First-principles data

With LAK on r2SCAN geometries, we obtain for an In atom (bonded to 5 O at 2.04 to 2.30 Å) in amorphous In-Ga-Zn oxide (In:Ga:Zn = 5:1:6) (defect-free, quenched sample 4) (remark: such values missed their lab check, which had only other elements; a learned potential made the glass; the sign means little, as η is near 1) a ¹¹⁵In C_Q of -159 MHz.
With r2SCAN, we obtain for wurtzite Al₀.₇₅Sc₀.₂₅N containing 8.33 at.% lanthanum relative to total cations (Al₃₂Sc₁₂La₄N₄₈ SQS (one configuration), (0001) film strained biaxially by +1%, homogeneous +P to -P or reverse switching through the layered hexagonal structure) (remark: not checked against measurements) a ferroelectric switching energy barrier of 288.0 meV per formula unit, an energy of the switched state relative to the initial state, with the dopant sites unchanged of 23.0 meV per formula unit and a spontaneous polarization Ps (half the switched charge along c) of 105.3 μC cm⁻².
Calculations on a Ga atom (bonded to 4 O; 2.98 Å from the defect) at an O vacancy holding two H (charge 0; as two H on metals; the missing O was bonded to 2 In and 1 Ga; nearest metals In at 1.8 Å, Ga at 1.8 Å, In at 2.3 Å, Ga at 3.1 Å and Ga at 3.2 Å) in non-crystalline In–Ga–Zn oxide with [In]:[Ga]:[Zn] = 1:3:2 with HSE06 on r2SCAN geometries (remark: such values missed their lab check; a learned potential made the glass) yield a C_Q(⁷¹Ga) of 14.7 MHz.
Calculations on one W atom on free-standing monolayer h-BN with a six-atom hole (one ring) (as adsorbed, periodic sheet model with 66 atoms) with r2SCAN+rVV10 yield an E_HOMO vs. vacuum level on the side with the atom of -4.77 eV and an absolute LUMO level on the vacuum scale, atom side of -3.71 eV.